DFT results

Task: estimate the r²SCAN result for tetragonal Ca4ZnAl (space group #123).
Answer: resistivity times mean free path along worst axis 17.0 ×10⁻¹⁶ Ω m² and spin polarisation of current -1 %

Task: estimate the r²SCAN result for tetragonal ScFe4Zn8 (space group #139).
Answer: resistivity times mean free path along worst axis 18.8 ×10⁻¹⁶ Ω m²

Q: What does r²SCAN give for orthorhombic YAg3Ga (space group #59)?
A: The resistivity times mean free path along worst axis is 18.2 ×10⁻¹⁶ Ω m².

Task: estimate the r²SCAN result for CoNi2Sb6 (space group P-31m).
Answer: resistivity times mean free path along worst axis 41.9 ×10⁻¹⁶ Ω m²

Q: What does r2SCAN+U give for monoclinic Mn4O7F (space group #4)?
A: The resistivity times mean free path along worst axis is 369 ×10⁻¹⁶ Ω m² and the spin polarisation of current is 100 %.

Task: estimate the r²SCAN result for monoclinic La4In5Ge2 (space group #10).
Answer: resistivity times mean free path along worst axis 28.7 ×10⁻¹⁶ Ω m²

Q: What does r²SCAN give for VFeRhIr (space group I-4m2)?
A: The resistivity times mean free path along worst axis is 9.49 ×10⁻¹⁶ Ω m².

Q: What does r²SCAN give for monoclinic BaAu2Ga5 (space group #12)?
A: The resistivity times mean free path along worst axis is 21.7 ×10⁻¹⁶ Ω m².

Q: What does r²SCAN give for orthorhombic Sr2IrZn3 (space group #69)?
A: The resistivity times mean free path along worst axis is 47.8 ×10⁻¹⁶ Ω m².

Q: What does r²SCAN give for tetragonal Nb5CrRu4 (space group #123)?
A: The resistivity times mean free path along worst axis is 27.0 ×10⁻¹⁶ Ω m² and the spin polarisation of current is -4 %.

Q: What does r²SCAN give for hexagonal Ti2Ga (space group #194)?
A: The resistivity times mean free path along worst axis is 33.8 ×10⁻¹⁶ Ω m² and the spin polarisation of current is -10 %.

Task: estimate the r²SCAN result for Cr2NiRu (space group P4/mmm).
Answer: resistivity times mean free path along worst axis 6.86 ×10⁻¹⁶ Ω m²

Q: What does r²SCAN give for orthorhombic NbCuGe (space group #62)?
A: The resistivity times mean free path along worst axis is 82.4 ×10⁻¹⁶ Ω m².

Q: What does r²SCAN give for tetragonal Ti3Ga4 (space group #139)?
A: The resistivity times mean free path along worst axis is 18.1 ×10⁻¹⁶ Ω m².

Task: estimate the r²SCAN result for orthorhombic V2CrSi (space group #40).
Answer: resistivity times mean free path along worst axis 31.9 ×10⁻¹⁶ Ω m²

Task: estimate the r²SCAN result for orthorhombic Sc6Pd2In (space group #71).
Answer: resistivity times mean free path along worst axis 47.0 ×10⁻¹⁶ Ω m²

Task: estimate the r²SCAN result for tetragonal UNiC2 (space group #129).
Answer: resistivity times mean free path along worst axis 77.8 ×10⁻¹⁶ Ω m² and spin polarisation of current -11 %

Task: estimate the r²SCAN result for tetragonal Ca2Pt4Ge3Bi (space group #115).
Answer: resistivity times mean free path along worst axis 33.3 ×10⁻¹⁶ Ω m²

Q: What does r²SCAN give for monoclinic Mg8SnBi2 (space group #12)?
A: The resistivity times mean free path along worst axis is 22.4 ×10⁻¹⁶ Ω m².

Q: What does r²SCAN give for TiTa3B8 (space group P6/mmm)?
A: The resistivity times mean free path along worst axis is 10.9 ×10⁻¹⁶ Ω m².

Task: estimate the r²SCAN result for trigonal SrRhV2O8 (space group #164).
Answer: resistivity times mean free path along worst axis 403 ×10⁻¹⁶ Ω m² and spin polarisation of current -100 %

Task: estimate the r2SCAN+rVV10 result for monoclinic La6As3PS2 (space group #12).
Answer: resistivity times mean free path along worst axis 26.7 ×10⁻¹⁶ Ω m²

Task: estimate the r²SCAN result for BaCuPu2N4 (space group Cmcm).
Answer: resistivity times mean free path along worst axis 270 ×10⁻¹⁶ Ω m² and spin polarisation of current 100 %

Task: estimate the r²SCAN result for monoclinic MgPd8Te2 (space group #12).
Answer: resistivity times mean free path along worst axis 28.6 ×10⁻¹⁶ Ω m²

Q: What does r2SCAN+rVV10 give for rhombohedral Ba3Au2 (space group #166)?
A: The resistivity times mean free path along worst axis is 82.7 ×10⁻¹⁶ Ω m².

Q: What does r²SCAN give for SrCa5Pd6 (space group Immm)?
A: The resistivity times mean free path along worst axis is 20.8 ×10⁻¹⁶ Ω m².

Task: estimate the r²SCAN result for orthorhombic Sc7Ge2Te2 (space group #44).
Answer: resistivity times mean free path along worst axis 80.4 ×10⁻¹⁶ Ω m²

Q: What does r²SCAN give for BaPd2Ge2 (space group Cmcm)?
A: The resistivity times mean free path along worst axis is 32.2 ×10⁻¹⁶ Ω m².

Q: What does r²SCAN give for orthorhombic Ca2Mg5Ag5 (space group #47)?
A: The resistivity times mean free path along worst axis is 15.1 ×10⁻¹⁶ Ω m².

Task: estimate the r²SCAN result for orthorhombic SrIr2B2 (space group #70).
Answer: resistivity times mean free path along worst axis 68.2 ×10⁻¹⁶ Ω m²

Task: estimate the r2SCAN+rVV10 result for monoclinic ZrVSe4 (space group #12).
Answer: resistivity times mean free path along worst axis 119 ×10⁻¹⁶ Ω m² and spin polarisation of current 30 %

Task: estimate the r²SCAN result for monoclinic YZrAu (space group #11).
Answer: resistivity times mean free path along worst axis 52.2 ×10⁻¹⁶ Ω m² and spin polarisation of current -4 %